Computed values

2H-silver, (0001) in-plane biaxial strain of -2.4%; DFT-r2SCAN (remark: without LO-TO splitting); maximum zone-center phonon frequency (no LO-TO splitting) 162 cm⁻¹
Si5GeSb8 (Pm, No. 6); PET-OMAD-S (machine-learned potential) (remark: without LO-TO splitting); maximum zone-center phonon frequency (no LO-TO splitting) 338 cm⁻¹